{"compound": "Ti2AlC", "space_group": "P63/mmc", "system": "MAX-phase structure, in tension along [0001], other stresses relaxed", "method": "DFT (r2SCAN)", "interatomic distance of the most elongated Ti-Al neighbor pair at 0% strain in tension [Å]": 2.885, "interatomic distance of the most elongated Ti-Al neighbor pair at 1% strain in tension [Å]": 2.906, "interatomic distance of the most elongated Ti-Al neighbor pair at 2.5% strain in tension [Å]": 2.939, "interatomic distance of the most elongated Ti-Al neighbor pair at 5% strain in tension [Å]": 2.995, "interatomic distance of the most elongated Ti-Al neighbor pair at 7.5% strain in tension [Å]": 3.053, "interatomic distance of the most elongated Ti-Al neighbor pair at 10% strain in tension [Å]": 3.110}